Simulation summary

r2SCAN-D4//ωB97X-D3(BJ) run on gaseous CuHF, name: fluorohydridocopper (remark: not checked against measurements) finished: vertical ionisation energy (VIE) = 11.73 eV, adiabatic ionization energy (AIE) including structural rearrangement of the cation = 7.77 eV, vertical EA = 2.97 eV, adiabatic electron affinity = 2.99 eV, anion VDE = 3.10 eV
transition-state theory on r2SCAN+rVV10 run on glassy ZrSiO₄, reaction Si-O + H2O → Si-OH + H-O of one molecule with one Si-O bond, at a representative 1.67 Å Si–O bond, with the attacked Si coordinated by 4 O, and the leaving O by 1 Si and 2 Zr at 126° and 129° to that bond (remark: not checked against measurements; a learned potential made the glass; other bonds change too; includes the molecule's move from another atom, where it may react more easily; the attacked bond doesn't fully break; no tunnelling or back reaction) finished: log10 of the frequency factor in s⁻¹ at 25 °C, zero-point term included = 15.2, log10 of the frequency factor in s⁻¹ at 400 °C, zero-point term included = 14.2, log10 of the frequency factor in s⁻¹ at 900 °C, zero-point term included = 14.0
DFT-HSE06 run on O vacancy near the interfaces of HfO₂ over SiO₂ on Si(001), 2.6 Å into the amorphous SiO2 from interface 3, the second interface of SiO2 with HfO2, at a site bonded to 1 Hf + 1 Si (remark: one site in one model; a metastable level; this method missed its lab check) finished: +1/0 trap level above the silicon valence band edge = 0.34 eV, energy from the +1/0 defect level up to the conduction band minimum of silicon = 0.79 eV, +1/0 CTL referenced to the VBM of amorphous HfO₂ = 3.56 eV, energy from the +1/0 transition level up to the amorphous HfO₂ CBM = 2.00 eV, +1/0 CTL referenced to the VBM of amorphous SiO₂ = 4.16 eV, energy from the +1/0 transition level up to the amorphous SiO₂ CBM = 3.31 eV
ωB97M-V//r2SCAN+rVV10 run on beta-ZrF₄ (100), reaction Zr* + 4 F* + 2 CO(g) → Zr vacancy + ZrF4(CO)2(g) at a top Zr atom (originally bonded to 6 F), cell area 1.54 nm² (remark: not checked against measurements) finished: overall reaction energy per atom removed = 2.95 eV